the gas-phase dissociation RuClBr → RuCl + Br by CCSD(T)//ωB97X-D3(BJ) (remark: not checked against measurements; includes a large, rough spin-orbit shift) → BDE(0 K) 3.49 eV